Crystal  Space group  Theory  Remark  Result  observed
NdIr2B2  Fddd  PBE  4f moments left out  magnetization M 0.00 Bohr magnetons per atom  -
Cr2MnNaO6  C2/c, No. 15  PBE  -  crystal density 3.78 g cm⁻³; E_hull (compound itself excluded from the hull) 83 meV/atom; crystal binding energy relative to isolated atoms 5.01 eV per atom; DOS at EF 0.22 per eV per atom  -
AgRbF6  R-3, No. 148  r²SCAN  -  magnetization M 0.00 Bohr magnetons per atom  -
HfLaF7  P21/m, No. 11  r²SCAN  -  average volume per atom 13.0 Å³ per atom  -
V2Cr3Li3S8  P-3m1, No. 164  r2SCAN+rVV10  -  magnetization M 0.56 Bohr magnetons per atom  -
magnesium hexafluorosilicate (MgSiF6)  Fm-3m, No. 225  HSE06  -  ΔEf -3.50 eV per atom  -
Nd2MgSiO6  P21/c  PBE  -  G-modulus 91 GPa; Young's modulus (Y) 227 GPa  -
TiMnO4  I41md, No. 109  r²SCAN  -  average volume per atom 9.8 Å³ per atom  -
TaNbS2Cl6  P-1  r2SCAN+rVV10  -  average volume per atom 25.3 Å³ per atom  -
RuSbAs  Pmn21, No. 31  r²SCAN  -  crystal density 8.61 g cm⁻³; E_hull (compound itself excluded from the hull) 23 meV/atom; crystal binding energy relative to isolated atoms 4.25 eV per atom  RuSbAs (loellingite, Pnnm): density 8.45 g/cm³ (298 K)
AuLu3N  Pm-3m, No. 221  PBE  -  site magnetic moment (max.) 0.10 μB; saturation magnetization 0.11 T; abs((N_↑ − N_↓)/(N_↑ + N_↓)) at EF 43 %; energy change from FM to the most stable non-FM ordering 4 meV per magnetic atom  -
Ge2HS4Cl  P1, No. 1  r2SCAN+D4  -  energy cost of exfoliation per unit area (ΔE_exf) 8.3 meV/Å^2  -
cesium dichloroiodide (CsICl2)  R-3m, No. 166  HSE06  -  theoretical minimum vertical gap between the valence and conduction bands 3.63 eV  -
MgCoO2  I-42d  r2SCAN+U  -  ΔEf -2.06 eV per atom  -
Cr5Li13O18  C2/c, No. 15  r2SCAN+U+rVV10  -  average volume per atom 8.2 Å³ per atom  -
hP12-WB2  P63/mmc  PBE  -  ΔEf -0.34 eV per atom  -